DFT results

Calculations on Al2B3N3P2 (R3m, rhombohedral) with DFT-HSE06 (remark: doubtful: it includes the strain energy of another functional's geometry) yield an E_f of -0.4 eV/atom.
Calculations on Fe2Si8As3P5 (P1, triclinic) (ordered, space group P1, 53% unlike pairs) with DFT-PBEsol yield an E_f of -0.3 eV/atom.